DFT-PBEsol gives MgBeCu2F8 in No. 2 a bulk modulus of 83 GPa. DFT-PBEsol predicts that NaGaSbH in P3m1 (remark: doubtful) has an average high-frequency dielectric constant of 10.72 and a long-wavelength index of refraction (isotropic average) of 3.274. HSEsol gives V2Fe in No. 164 (under 2.5 GPa pressure) a density of states within about 0.2 eV of the Fermi energy of 0.255 states/eV per atom. DFT-PBEsol gives Hg3STe2 in P3m1 a formation energy from the elements of -0.13 eV/atom. DFT-PBEsol predicts that InGa5As6 in R3 has a Debye temperature Θ_D from the average sound velocity of 309.8 K. DFT-r2SCAN gives SrCdCu4O6 in No. 25 (+3.6% biaxial (001) strain at constant perpendicular cell length) (remark: without LO-TO splitting) a highest optical phonon frequency at Γ of 585 cm⁻¹. DFT (LDA) gives NbAuAl2 in No. 123 (lattice parameters set to NbRhAl2 values) a theoretical bandgap energy of 0.00 eV. DFT-PBEsol predicts that LiNbO3-type lithium tantalate (under 15 GPa pressure) (remark: without LO-TO splitting) has a highest optical phonon frequency at Γ of 944 cm⁻¹. DFT-PBEsol gives CuAl in No. 191 a density of states within about 0.2 eV of the Fermi energy of 0.283 states/eV per atom. EV93 predicts that YNbO4 in P2/c has a hole eff. mass (directional harmonic avg.) of 1.904 mₑ. DFT-HSE06 gives Sn3Se2I2 in No. 12 a formation energy from the elements of -0.49 eV/atom. In experiments on unstrained Si (Fd-3m), the smallest direct gap is 3.4 eV (300 K). rMS-RPBEl predicts that hexagonal diamond Si in P63/mmc (+1.5% biaxial strain in the (0001) plane, other dimensions held) has a theoretical lowest direct band-gap energy E_dir of 1.223 eV.